Calculated properties

- hexagonal close-packed niobium metal: DFT-PBE N(E) within ~0.2 eV of E$_{F}$ 1.411 states/eV per atom
- C15 HfCo$_{2}$ in #227, ε_[001] = +3%, uniaxial: DFT-PBE N(E) within ~0.2 eV of E$_{F}$ 1.284 states/eV per atom, spin polarization around the Fermi energy -46.31 %, max. atomic spin moment m$_{s}$ 0.799 μB, strain energy per atom 6.610 meV/atom, stress along the uniaxial loading direction (positive for tension) 5.286 GPa